Simulation summary

bare (0001)-oriented cobalt surface, surface Co atom (bonded to 9 Co, and to O and Cl of the adsorbate; 0.2 Å above the adsorbate-free surface's top heavy atom) beside intact adsorbed MoOCl4, 1.19 nm⁻² coverage by r²SCAN ΔSCF on r²SCAN+rVV10 geometries (remark: its lab check passed, but had no case like this; at best metastable, as a reacted form is lower; about the mean of a spin-split line) => Co 2p3/2 CLS relative to the substrate component -0.11 eV, initial-state part of BE(Co 2p3/2) − BE(substrate Co 2p3/2) -0.17 eV, final-state relaxation term in BE(Co 2p3/2) − BE(substrate Co 2p3/2) 0.06 eV